amorphous InGaZnO4, O atom (bonded to 2 In, 1 Ga and 1 Zn; to 1 In, 1 Ga and 1 Zn without the defect; 3.63 Å from the defect) at an O vacancy (charge +2; the missing O was bonded to 1 In and 3 Zn; nearest metals Zn at 2.0 Å, In at 2.2 Å, Zn at 2.4 Å, Zn at 2.7 Å and Zn at 3.3 Å) by HSE06 on r2SCAN geometries (remark: such values missed their lab check; a learned potential made the glass; includes a lasting rearrangement of the glass) -> ¹⁷O NMR quadrupolar coupling parameter C_Q -3.30 MHz
gas-phase reaction PFCl2 → PCl2 + F by PBE0-D3(BJ) -> reactant P-F distance to the leaving group 1.582 Å, summed Wiberg-Mayer bond order to the departing ligand 0.71, k_rel (relaxed force constant) of the bond undergoing dissociation 484 N/m, Bader fragment charge of the leaving ligand before dissociation -0.81 e, D_e (frozen fragment geometries) 475 kJ mol⁻¹